First-principles data

compound	case	theory	remark	result
reaction of OH⁻ with the SiGe oxide model cluster Ge(OH)3-OSiH3 in water that breaks the Ge–O bond	associative pathway, 6 additional explicit waters, etchant concentration 1 mol/L	ωB97M-V/SMD//B3LYP-D4	this method missed its lab check; the change with temperature is unreliable	maximum Gibbs energy rise from the reactants or any minimum to a later transition state at 80 °C 32.9 kJ/mol; log10 of the pseudo-first-order Eyring rate constant per bond in s⁻¹ at 80 °C and 1 mol/L etchant 8.0
the aqueous cleavage of the Hf-O bond of Hf(OH)F2-OHf(OH)3 (a cluster model of HfO2) by H3PO4	3 further explicit waters, etchant at 1 mol/L, a path on which the metal first binds the new group	ωB97M-V/SMD//B3LYP-D4	this method missed its lab check; the change with temperature is unreliable; the metal has fewer neighbors than in many solids, so may react far more easily than its film; the metal may hold too few waters; ωB97M-V's barriers on metals are below measured ones; forms with a further bridge, which can be much lower, were left out	Gibbs free energy barrier at 80 °C (largest rise from the reactants or any preceding minimum, including off-path minima) 59.7 kJ/mol; log10 of the pseudo-first-order Eyring rate constant per bond in s⁻¹ at 80 °C and 1 mol/L etchant 4.0; Gibbs free energy barrier at 160 °C (largest rise from the reactants or any preceding minimum, including off-path minima) 64.6 kJ/mol; log10 of the pseudo-first-order Eyring rate constant per bond in s⁻¹ at 160 °C and 1 mol/L etchant 5.2
the aqueous oxidation of the Si-Ge bond of SiH(GeH3)2-GeH3 (a cluster model of SiGe) by H2O2 with NH3	3 further explicit waters, etchant at 1 mol/L, its parts already together, multistep oxidation	ωB97M-V/SMD//B3LYP-D4	this method missed its lab check; the change with temperature is unreliable; ωB97M-V's barriers for Ge and SiGe are far above those from measured etch rates	maximum Gibbs energy rise from the reactants or any minimum to a later transition state at 80 °C 93.4 kJ/mol; log₁₀(k_TST/s⁻¹) per bond (80 °C, [preassociated etchant] = 1 M) -0.9
Si–N bond-breaking reaction of the SiCN model cluster Si(CH2SiH3)(OH)2-NHSiH3 with HF and H3PO4 in water	microsolvated by 3 additional H2O, c(preassociated etchant) = 1 mol/L, associative path	ωB97M-V/SMD//B3LYP-D4	this method missed its lab check; the change with temperature is unreliable; ωB97M-V's Si-N barriers are far below those from measured etch rates	maximum Gibbs energy rise from the reactants or any minimum to a later transition state at 80 °C 56.4 kJ/mol; log₁₀(k_TST/s⁻¹) per bond (80 °C, [preassociated etchant] = 1 M) 4.5; maximum Gibbs energy rise from the reactants or any minimum to a later transition state at 160 °C 74.6 kJ/mol; log₁₀(k_TST/s⁻¹) per bond (160 °C, [preassociated etchant] = 1 M) 4.0
aqueous cleavage of the Si-O bond of Si(OH)2-O in the ring Si(OH)2O(SiH2O)2 (a cluster model of strained SiO2) by two HF	microsolvated by 3 additional H2O, c(preassociated etchant) = 1 mol/L, associative path	ωB97M-V/SMD//B3LYP-D4	this method missed its lab check; the change with temperature is unreliable	maximum Gibbs energy rise from the reactants or any minimum to a later transition state at 80 °C 65.2 kJ/mol; log₁₀(k_TST/s⁻¹) per bond (80 °C, [preassociated etchant] = 1 M) 3.2
the aqueous cleavage of the Si-O bond of Si(OSiH3)3-OSiH3 (a cluster model of SiO2) by HF with HCl	3 further explicit waters, etchant at 1 mol/L, its parts already together, associative path	ωB97M-V/SMD//B3LYP-D4	this method missed its lab check; the change with temperature is unreliable	maximum Gibbs energy rise from the reactants or any minimum to a later transition state at 80 °C 79.6 kJ/mol; log₁₀(k_TST/s⁻¹) per bond (80 °C, [preassociated etchant] = 1 M) 1.1
attack of OH⁻, accompanied by N(CH3)4⁺, that cleaves the Si–O bond of Si(OSiH3)(OH)F-OSiH3 (a molecular model of SiO2) in water	microsolvated by 3 additional H2O, c(preassociated etchant) = 1 mol/L, associative path	ωB97M-V/SMD//B3LYP-D4	this method missed its lab check; the change with temperature is unreliable	maximum Gibbs energy rise from the reactants or any minimum to a later transition state at 80 °C 61.3 kJ/mol; log₁₀(k_TST/s⁻¹) per bond (80 °C, [preassociated etchant] = 1 M) 3.8
aqueous Sn(OH)2F-OSn(OH)3 + HF2⁻ reaction (Sn–O cleavage, SnO2 cluster model)	3 added explicit waters, c(etchant) = 1 mol/L, via initial addition of the new group to the metal	ωB97M-V/SMD//B3LYP-D4	this method missed its lab check; the change with temperature is unreliable; the metal has fewer neighbors than in many solids, so may react far more easily than its film; the metal may hold too few waters; ωB97M-V's barriers on metals are below measured ones; forms with a further bridge, which can be much lower, were left out	maximum Gibbs energy rise from the reactants or any minimum to a later transition state at 80 °C 77.7 kJ/mol; log10 of the pseudo-first-order Eyring rate constant per bond in s⁻¹ at 80 °C and 1 mol/L etchant 1.4